DFT results

Within optB88-vdW, hexagonal intermetallic Sc2HfZn6 [P6/mmm] is found to have a volume per atom of 17.2 A^3/atom. Within PET-OMAD-S (machine-learned potential), Heusler TiRu2Al [Fm-3m] is found to have a volume per atom of 13.6 A^3/atom.